Calculated properties

| compound | symmetry | functional | result |
|---|---|---|---|
| P2Se | Pm, #6 | HSE06 | calculated electronic band gap 1.41 eV |
| Ru4Al3Si | R-3m | r2SCAN | volume-normalized absorption cross section of a small nanosphere in water (400–700 nm) 21 μm²/μm³; volume-normalized absorption cross section of a small nanosphere in water (700–1350 nm) 7.5 μm²/μm³ |
| Ta3WS8 | Imm2, #44 | r2SCAN+rVV10 | 5d orbital population per Ta atom (occupied states) 3.8; 5d orbital population per W atom (occupied states) 4.8; 3p orbital population per S atom (occupied states) 4.4; sulfur 3p band centre (filled states only, Fermi level at zero) -3.34 eV |
| LaAuGa3 | I-4m2 | r2SCAN | Drude plasma energy ħΩ_p 4.58 eV; root-mean-square Fermi velocity 7.70 ×10⁵ m/s; electrical resistivity times electron MFP 19.0 ×10⁻¹⁶ Ω m²; ωp,min 3.77 eV; largest intraband plasma frequency 4.94 eV; product of resistivity and electron mean free path along the most favourable axis 17.8 ×10⁻¹⁶ Ω m² |